Fe4PtNi [No. 65], -0.8% biaxial strain in the (001) plane | PBEsol+DMFT | maximum PM-phase persistent d-shell moment 1.888 Bohr magnetons | maximum equal-time d-shell moment 2.442 Bohr magnetons | quasiparticle mass renormalization 4.093
Ti3GeN2 [P63/mmc], -2.25% biaxial strain in the (11-20) plane | PBEsol+DMFT | maximum PM-phase persistent d-shell moment 0.059 Bohr magnetons | maximum equal-time d-shell moment 1.549 Bohr magnetons | quasiparticle mass renormalization 1.168
NbCo2 [No. 194] | PBEsol+DMFT | maximum PM-phase persistent d-shell moment 0.329 Bohr magnetons | maximum equal-time d-shell moment 1.754 Bohr magnetons | quasiparticle mass renormalization 1.417
Au2NiSn [No. 123] | PBEsol+DMFT | maximum PM-phase persistent d-shell moment 0.146 Bohr magnetons | maximum equal-time d-shell moment 0.965 Bohr magnetons | quasiparticle mass renormalization 1.399
VPtSe2Te2 [No. 164] | PBEsol+DMFT | maximum PM-phase persistent d-shell moment 1.270 Bohr magnetons | maximum equal-time d-shell moment 2.218 Bohr magnetons | quasiparticle mass renormalization 2.077
RuAl5 [No. 123] | PBEsol+DMFT | maximum PM-phase persistent d-shell moment 0.060 Bohr magnetons | maximum equal-time d-shell moment 1.349 Bohr magnetons | quasiparticle mass renormalization 1.022
MnNi3Co [No. 107] | PBEsol+DMFT | maximum PM-phase persistent d-shell moment 3.586 Bohr magnetons | maximum equal-time d-shell moment 3.734 Bohr magnetons
Mg2RuGa [No. 194] | PBEsol+DMFT | maximum PM-phase persistent d-shell moment 0.075 Bohr magnetons | maximum equal-time d-shell moment 1.335 Bohr magnetons | quasiparticle mass renormalization 1.098
rock salt CoO, -0.8% biaxial strain in the (110) plane | PBEsol+DMFT (remark: not the ground state) | maximum PM-phase persistent d-shell moment 2.859 Bohr magnetons | maximum equal-time d-shell moment 2.883 Bohr magnetons
Mn3ZnSeTe3 [P3m1], on the lattice of Cd3ZnSeTe3 | PBEsol+DMFT | maximum PM-phase persistent d-shell moment 4.869 Bohr magnetons | maximum equal-time d-shell moment 4.882 Bohr magnetons
Nb3Co3Pt2 [Pmm2], on the lattice of Mo3Co3Pt2 | PBEsol+DMFT | maximum PM-phase persistent d-shell moment 0.762 Bohr magnetons | maximum equal-time d-shell moment 1.726 Bohr magnetons | quasiparticle mass renormalization 1.888
Fe4Pd4Ni5 [No. 87] | PBEsol+DMFT | maximum PM-phase persistent d-shell moment 2.694 Bohr magnetons | maximum equal-time d-shell moment 2.866 Bohr magnetons
MnAgIn2Te4 [No. 121] | PBEsol+DMFT | maximum PM-phase persistent d-shell moment 3.934 Bohr magnetons | maximum equal-time d-shell moment 3.998 Bohr magnetons
CrIrCoSn [No. 216] | PBEsol+DMFT | maximum PM-phase persistent d-shell moment 3.497 Bohr magnetons | maximum equal-time d-shell moment 3.726 Bohr magnetons
Sc2CrIr9 [No. 123] | PBEsol+DMFT | maximum PM-phase persistent d-shell moment 0.589 Bohr magnetons | maximum equal-time d-shell moment 2.157 Bohr magnetons | quasiparticle mass renormalization 1.104
ScNb2O6 [P21], +1% uniaxial strain along [100] | PBEsol+DMFT | maximum PM-phase persistent d-shell moment 0.215 Bohr magnetons | maximum equal-time d-shell moment 1.413 Bohr magnetons | quasiparticle mass renormalization 1.276
Ti2NbCu12 [No. 87] | PBEsol+DMFT | maximum PM-phase persistent d-shell moment 0.302 Bohr magnetons | maximum equal-time d-shell moment 1.792 Bohr magnetons | quasiparticle mass renormalization 1.175
SrNb2S6 [No. 162] | PBEsol+DMFT | maximum PM-phase persistent d-shell moment 0.045 Bohr magnetons | maximum equal-time d-shell moment 1.609 Bohr magnetons
FePdNi [No. 38] | PBEsol+DMFT | maximum PM-phase persistent d-shell moment 2.662 Bohr magnetons | maximum equal-time d-shell moment 2.840 Bohr magnetons
W7Rh6 [No. 166] | PBEsol+DMFT | maximum PM-phase persistent d-shell moment 0.044 Bohr magnetons | maximum equal-time d-shell moment 1.284 Bohr magnetons | quasiparticle mass renormalization 1.044
Fe2Pd3Pt2Ni [No. 38], -4.5% uniaxial strain along [010] | PBEsol+DMFT | maximum PM-phase persistent d-shell moment 2.676 Bohr magnetons | maximum equal-time d-shell moment 2.862 Bohr magnetons
BaPd3O4 [No. 65] | PBEsol+DMFT | maximum PM-phase persistent d-shell moment 0.013 Bohr magnetons | maximum equal-time d-shell moment 0.769 Bohr magnetons
Mn2Ag5Ga [No. 55] | PBEsol+DMFT (remark: not the ground state) | maximum PM-phase persistent d-shell moment 3.782 Bohr magnetons | maximum equal-time d-shell moment 3.861 Bohr magnetons
B2 CoAl [Pm-3m] | PBEsol+DMFT | maximum PM-phase persistent d-shell moment 0.146 Bohr magnetons | maximum equal-time d-shell moment 1.315 Bohr magnetons | quasiparticle mass renormalization 1.388